{"compound": "adsorbed CH2C(C)C(C)CO on Ru(0001)", "method": "rev-vdW-DF2", "adsorbate net charge from Bader charge analysis [e]": -1.23, "change in work function due to adsorption of one adsorbate per 1.02 nm² [eV]": -0.09, "highest harmonic vibrational frequency of the adsorbate [cm-1]": 3118}